First-principles data

We ran DFT-r2SCAN on ordered AgIn0.5Al0.5O2 in P-3m1 and found that its density is 6.82 g/cm³, its energy above competing phases is 96 meV/atom and its cohesive energy is 4.50 eV/atom.
When NiRhBe2 in Fm-3m is calculated with DFT-PBEsol, the phonon-limited resistivity at 300 K is 4 μΩ cm.
When ErCu4Cd in F-43m is calculated with DFT-r2SCAN (remark: 4f moments left out), the net magnetic moment is 0.0 μB/atom.
When NaSr2Au4 in R-3m is calculated with DFT-r2SCAN, the root-mean-square Fermi velocity is 6.13 10⁵ m/s, the plasma frequency along a is 4.10 eV, the plasma frequency along b is 4.10 eV and the plasma frequency along c is 3.75 eV.
We ran DFT-r2SCAN on Pt3Se4 in R-3m and found that its formation energy is -0.4 eV/atom.
We ran r2SCAN's bands fitted to HSE06's (with spin-orbit coupling) on chalcopyrite BeSnAs2 in I-42d and found that its band gap of the bands used, in HSE06 with spin-orbit coupling is 1.22 eV.
We ran r2SCAN+rVV10 on Zr2GeAsTe2 in P-4m2 and found that its formation energy is -1.0 eV/atom.
When Mg2Ti3O8(0001) in P63mc is calculated with DFT-r2SCAN (remark: may be polar), the surface energy is 1.1 J/m2.